First-principles data

| Formula | Symmetry | Case | Theory | Result |
|---|---|---|---|---|
| NbEu2Li3N4 | C2/c | Mössbauer hyperfine parameters of 151Eu | r²SCAN | isomer shift against EuF3 (Eu) -10.3 mm/s; quadrupole coupling (Eu) 28.45 mm/s; field gradient Vzz (Eu) 22.6 ×10²¹ V/m²; field gradient's asymmetry (Eu) 0.53 |
| Eu(NH3)2Cl2 | C2/m | 151Eu Mössbauer spectrum | r²SCAN+rVV10 | isomer shift against EuF3 (Eu) -13.5 mm/s; quadrupole coupling (Eu) -16.50 mm/s; field gradient Vzz (Eu) -13.1 ×10²¹ V/m²; field gradient's asymmetry (Eu) 0.55 |
| Pt2EuNaP2 | P63/mmc | Mössbauer hyperfine parameters of 151Eu | r²SCAN | isomer shift against EuF3 (Eu) -7.7 mm/s; quadrupole coupling (Eu) -3.12 mm/s; field gradient Vzz (Eu) -2.49 ×10²¹ V/m²; field gradient's asymmetry (Eu) 0.00 |
| EuSr3Cl8 | I4/mmm | Mössbauer hyperfine parameters of 151Eu | r²SCAN+rVV10 | isomer shift against EuF3 (Eu) -14.9 mm/s; quadrupole coupling (Eu) 0.00 mm/s |
| AgIrEuH6 | F-43m | Mössbauer hyperfine parameters of 151Eu | r²SCAN | isomer shift against EuF3 (Eu) -11.0 mm/s; quadrupole coupling (Eu) 0.00 mm/s |
| C12H8Eu2N4O14 | C2/c | Mössbauer hyperfine parameters of 151Eu | r²SCAN+rVV10 | isomer shift against EuF3 (Eu) 1.2 mm/s |
| CsRb2EuF6 | C2/m | 151Eu Mössbauer spectrum | r²SCAN | isomer shift against EuF3 (Eu) 2.3 mm/s |
| EuCsAsS3 | P21/c | Mössbauer hyperfine parameters of 151Eu | r²SCAN+rVV10 | isomer shift against EuF3 (Eu) -12.2 mm/s; quadrupole coupling (Eu) 11.33 mm/s; field gradient Vzz (Eu) 9.02 ×10²¹ V/m²; field gradient's asymmetry (Eu) 0.63 |
| KEuSO4F | P-1 | Mössbauer hyperfine parameters of 151Eu | r²SCAN | isomer shift against EuF3 (Eu) -14.7 mm/s; quadrupole coupling (Eu) -13.07 mm/s; field gradient Vzz (Eu) -10.4 ×10²¹ V/m²; field gradient's asymmetry (Eu) 0.57 |
| Sr2EuAs2O8 | R-3m | Mössbauer hyperfine parameters of 151Eu | r²SCAN | isomer shift against EuF3 (Eu) -15.1 mm/s; quadrupole coupling (Eu) -31.50 mm/s; field gradient Vzz (Eu) -25.1 ×10²¹ V/m²; field gradient's asymmetry (Eu) 0.00 |
| Ag2EuCsTe4 | P4mm | Mössbauer hyperfine parameters of 151Eu | r²SCAN+rVV10 | isomer shift against EuF3 (Eu) -11.2 mm/s; quadrupole coupling (Eu) 2.86 mm/s; field gradient Vzz (Eu) 2.28 ×10²¹ V/m²; field gradient's asymmetry (Eu) 0.00 |
| ZnPdEu | Pnma | Mössbauer hyperfine parameters of 151Eu | r²SCAN | isomer shift against EuF3 (Eu) -6.1 mm/s; quadrupole coupling (Eu) 3.77 mm/s; field gradient Vzz (Eu) 3.00 ×10²¹ V/m²; field gradient's asymmetry (Eu) 0.82 |
| Zn11Eu | I41/amd | Mössbauer hyperfine parameters of 151Eu | r²SCAN | isomer shift against EuF3 (Eu) -9.9 mm/s; quadrupole coupling (Eu) -1.37 mm/s; field gradient Vzz (Eu) -1.09 ×10²¹ V/m²; field gradient's asymmetry (Eu) 0.00 |
| Cr2EuKO8 | C2/m | Mössbauer hyperfine parameters of 151Eu | r²SCAN | isomer shift against EuF3 (Eu) 1.6 mm/s |
| Li2EuGeSe2S2 | C2 | 151Eu Mössbauer spectrum | r²SCAN | isomer shift against EuF3 (Eu) -13.4 mm/s; quadrupole coupling (Eu) -3.69 mm/s; field gradient Vzz (Eu) -2.93 ×10²¹ V/m²; field gradient's asymmetry (Eu) 0.57 |
| In2Eu | P63/mmc | Mössbauer hyperfine parameters of 151Eu | r²SCAN | isomer shift against EuF3 (Eu) -10.4 mm/s; quadrupole coupling (Eu) -1.31 mm/s; field gradient Vzz (Eu) -1.04 ×10²¹ V/m²; field gradient's asymmetry (Eu) 0.00 |
| EuMgC2O6 | R-3 | Mössbauer hyperfine parameters of 151Eu | r²SCAN | isomer shift against EuF3 (Eu) -14.6 mm/s; quadrupole coupling (Eu) -6.92 mm/s; field gradient Vzz (Eu) -5.50 ×10²¹ V/m²; field gradient's asymmetry (Eu) 0.00 |
| EuI2 | Pnma | 151Eu Mössbauer spectrum | r²SCAN+rVV10 | isomer shift against EuF3 (Eu) -13.9 mm/s; quadrupole coupling (Eu) -4.97 mm/s; field gradient Vzz (Eu) -3.96 ×10²¹ V/m²; field gradient's asymmetry (Eu) 0.77 |
| Mn7EuO12 | Im-3 | Mössbauer hyperfine parameters of 151Eu | r²SCAN | isomer shift against EuF3 (Eu) -6.7 mm/s |
| EuCd2Sb2 | P-3m1 | 151Eu Mössbauer spectrum | r²SCAN+rVV10 | isomer shift against EuF3 (Eu) -11.9 mm/s; quadrupole coupling (Eu) 2.11 mm/s; field gradient Vzz (Eu) 1.68 ×10²¹ V/m²; field gradient's asymmetry (Eu) 0.00 |
| InPdEu | Pnma | Mössbauer hyperfine parameters of 151Eu | r²SCAN | isomer shift against EuF3 (Eu) -6.8 mm/s; quadrupole coupling (Eu) 8.20 mm/s; field gradient Vzz (Eu) 6.52 ×10²¹ V/m²; field gradient's asymmetry (Eu) 0.18 |
| EuPd2Bi2 | P4/nmm | 151Eu Mössbauer spectrum | r²SCAN+rVV10 | isomer shift against EuF3 (Eu) -11.9 mm/s; quadrupole coupling (Eu) 1.97 mm/s; field gradient Vzz (Eu) 1.57 ×10²¹ V/m²; field gradient's asymmetry (Eu) 0.10 |
| TiEuF6 | Fm-3m | Mössbauer hyperfine parameters of 151Eu | r²SCAN | isomer shift against EuF3 (Eu) -10.9 mm/s; quadrupole coupling (Eu) 0.00 mm/s |
| EuSiF6 | R-3m | Mössbauer hyperfine parameters of 151Eu | r²SCAN | isomer shift against EuF3 (Eu) -16.9 mm/s; quadrupole coupling (Eu) 1.73 mm/s; field gradient Vzz (Eu) 1.37 ×10²¹ V/m²; field gradient's asymmetry (Eu) 0.00 |